Calculated properties

formula  symmetry  system  method  remark  result
zirconium palladium silicide Zr4PdSi  P4/mcc, No. 124  -  r²SCAN  -  bulk modulus 130 GPa
ordered Hf2Cd2In0.5Al0.5  Cmmm, No. 65  NSP calculation  r2SCAN+rVV10  -  ρ 10.78 g/cm^3; cohesive energy (E_coh) 4.02 eV atom⁻¹; density of states at the Fermi energy 0.537 per eV per atom
strontium rhodium antimonide SrRh3Sb2  C2/m, No. 12  -  r²SCAN  -  formation energy from the elements -0.67 eV atom⁻¹
Ca2SnGe2  P4/mbm  (201) surface  r²SCAN  -  surface energy σ 0.65 J/m²
Cu4P8Si  I41/a, No. 88  -  PBEsol  -  net magnetization 0.00 Bohr magnetons per atom
Ca2Au2Hg  P4/mbm  -  r2SCAN+rVV10  -  elastic shear modulus 17 GPa; modulus of elasticity 46 GPa
Fe2O5P (112) surface  C2/c, No. 15  -  r²SCAN  -  surface energy σ 1.11 J/m²
Ti-Mn-Pt compound TiMnPt2  P4/mmm, No. 123  -  r²SCAN  -  ρ 13.57 g/cm^3; energy above the lowest-energy combination of other phases 5 meV/atom; cohesive energy (E_coh) 5.70 eV atom⁻¹; density of states at the Fermi energy 0.38 per eV per atom
hafnium zirconium technetium oxide Hf8Zr7TcO32  P1, No. 1  -  r²SCAN  -  ρ 8.21 g/cm^3; energy above the lowest-energy combination of other phases 37 meV/atom; cohesive energy (E_coh) 7.52 eV atom⁻¹
O12Te3W  P-1, No. 2  -  HSE06  -  calculated band gap Eg 3.60 eV
Rh3Si4  Pnma  (011) surface  RPBE  on (011), next to Rh  RPBE energy barrier for dissociative chemisorption of H2(g) 0.47 eV; H2 dissociation TS energy (RPBE) 0.47 eV; RPBE dissociative adsorption energy of H2 (adjacent fragments) 0.41 eV
Na3InO3  P-1  -  HSE06  -  calculated band gap Eg 3.05 eV
indium vanadium oxide InV3O9  C2/c, No. 15  -  HSE06  -  calculated minimum direct band gap 4.24 eV
Na-Li-La-Bi compound NaLi2LaBi2  P-3m1, No. 164  -  r2SCAN+rVV10  -  formation energy from the elements -0.86 eV atom⁻¹
HfP2S6  Fdd2, No. 43  -  HSE06  -  cell volume per atom 28.6 A^3/atom
lithium yttrium iodide LiYI4  P2/m, No. 10  -  an estimate of Ce³⁺'s light (r2SCAN+U ΔSCF and a learned potential's force constants)  -  estimated Ce³⁺ Stokes shift 0.21 eV; estimated spectral width of each of the two luminescence bands of trivalent cerium at 300 K 177 meV